Simulation summary

compound; symmetry; system; method; remark; result
GaAlP2 (gallium aluminum phosphide); P3m1; +2% [1-100] uniaxial strain; PBE; -; "strain-induced change in total energy 3.293 meV/atom; uniaxial stress (+ tensile, − compressive) 2.515 GPa"
SrMg3 intermetallic; P6_3/mmc; +2.25% (0001) biaxial strain; PBEsol; doubtful; strain-induced change in total energy 3.961 meV/atom
Ge2Si5C; Pmm2; [010], [001] shear strain component = +3.6%; PET-OMat-S (machine-learned potential); -; "strain-induced change in total energy 5.651 meV/atom; stress in shear 2.739 GPa"
WSSe; -; two-dimensional structure, -1.5% in-plane biaxial strain; PBE; doubtful: it includes the strain energy of another functional's geometry; strain-induced change in total energy 20.23 meV/atom
WS2 (tungsten sulfide); P6_3/mmc; -0.8% (0001) biaxial strain; GFN1-xTB (tight binding); -; "strain-induced change in total energy 1.666 meV/atom; ⟨σ_∥⟩ (tension positive) -1.970 GPa"
Zr2WMoS8 (zirconium tungsten molybdenum sulfide); P3m1; +1.5% [1-100] uniaxial strain; GFN1-xTB (tight binding); doubtful: it relaxed to a cell whose proportions differ from the given one's by over 8%; "strain-induced change in total energy 1.500 meV/atom; uniaxial stress (+ tensile, − compressive) 1.657 GPa"
Ba2CoMoO6; Fm-3m; +2% biaxial strain in the (001) plane, other dimensions held; SevenNet-l3i5 (machine-learned potential); -; "strain-induced change in total energy 7.368 meV/atom; ⟨σ_∥⟩ (tension positive) 4.093 GPa"
orthorhombic TiNiSi; -; -0.5% (010) biaxial strain; SevenNet-l3i5 (machine-learned potential); -; "strain-induced change in total energy 0.381 meV/atom; ⟨σ_∥⟩ (tension positive) -0.925 GPa"
MgCd2STe2; Imm2; +2% (100) biaxial strain; LDA; -; "strain-induced change in total energy 5.174 meV/atom; ⟨σ_∥⟩ (tension positive) 1.446 GPa"
Ta2O5 (tantalum oxide); Cm; +1.6% strain along the [001] axis, no transverse cell relaxation; SevenNet-0 (machine-learned potential); -; "strain-induced change in total energy 2.921 meV/atom; uniaxial stress (+ tensile, − compressive) 4.380 GPa"
In2NAs; R3m; -1% [0001] uniaxial strain; MACE-MPA-0 (machine-learned potential); -; "strain-induced change in total energy 0.692 meV/atom; uniaxial stress (+ tensile, − compressive) -0.982 GPa"
InGaAlP3; P3m1; +2% biaxial strain in the (0001) plane; PBEsol; -; "strain-induced change in total energy 8.645 meV/atom; ⟨σ_∥⟩ (tension positive) 3.127 GPa"
SnSi7; Pm; -0.75% biaxial strain in the (100) plane; HSE03; doubtful: it includes the strain energy of another functional's geometry; strain-induced change in total energy -0.719 meV/atom
GeSi4C7; P-6; [11-20], [1-100] shear strain component = +1.5%; PET-MAD-S 1.6+D3(BJ) (machine-learned potential); -; "strain-induced change in total energy 1.791 meV/atom; stress in shear 2.739 GPa"
trigonal Se; P3_221; +2.4% (11-20) biaxial strain; PBE+D3; -; "strain-induced change in total energy 4.712 meV/atom; ⟨σ_∥⟩ (tension positive) 1.420 GPa"
HgGeSe2; Pmn21; -1.2% biaxial strain in the (001) plane; SCAN; doubtful: it relaxed to a cell whose proportions differ from the given one's by over 8%; "strain-induced change in total energy 1.842 meV/atom; ⟨σ_∥⟩ (tension positive) -0.922 GPa"
phenacite-type Ge3N4; -; -4.5% (0001) biaxial strain; CHGNet 0.3.0+D3(BJ) (machine-learned potential); -; "strain-induced change in total energy 43.58 meV/atom; ⟨σ_∥⟩ (tension positive) -12.46 GPa"
quartz (SiO2); P3_121; +3% (11-20) biaxial strain, out-of-plane dimension fixed; BKS (force field); -; "strain-induced change in total energy 7.666 meV/atom; ⟨σ_∥⟩ (tension positive) 3.003 GPa"
W3MoO12 (tungsten molybdenum oxide); Cmmm; [001], [100] shear strain component = +6.75%; LDA; -; "strain-induced change in total energy 13.06 meV/atom; stress in shear 4.592 GPa"
Hf2ZrS6 (hafnium zirconium sulfide); C2/m; +0.5% (001) biaxial strain; PET-OMAD-S+D3(BJ) (machine-learned potential); -; "strain-induced change in total energy 0.445 meV/atom; ⟨σ_∥⟩ (tension positive) 0.736 GPa"
IrPt3Ni4Si8 (iridium platinum nickel silicide); Pm; -0.8% [100] uniaxial strain; SevenNet-0 (machine-learned potential); -; "strain-induced change in total energy 0.269 meV/atom; uniaxial stress (+ tensile, − compressive) -0.785 GPa"
Cs2SnI6 double perovskite; -; -1.5% [111] uniaxial strain; PBE; -; "strain-induced change in total energy 0.410 meV/atom; uniaxial stress (+ tensile, − compressive) -0.177 GPa"
MnPtNi6 intermetallic; Fm-3m; +2.4% (111) biaxial strain, out-of-plane dimension fixed; SevenNet-0 (machine-learned potential); -; "strain-induced change in total energy 17.45 meV/atom; ⟨σ_∥⟩ (tension positive) 9.418 GPa"
Ti2NbN3 (titanium niobium nitride); P-3m1; +0.8% (0001) biaxial strain; PET-OMat-S (machine-learned potential); -; "strain-induced change in total energy 1.411 meV/atom; ⟨σ_∥⟩ (tension positive) 2.738 GPa"